DFT results

With one-shot HSE06 on r2SCAN+rVV10 orbitals and geometries, we obtain for a slab model of the tetragonal HfO2 (101) surface (P42/nmc, free-standing, 6 cation layers) (indexed on a 3.6 × 3.6 × 5.2 Å cell, bare, doped with 1 Zr for Hf per 45 Å² cell, dopants in the middle layers) (remark: not checked against measurements; the doped film is only metastable) a solution energy (taking up monoclinic ZrO2 and giving off monoclinic HfO2) of -0.052 eV per Zr.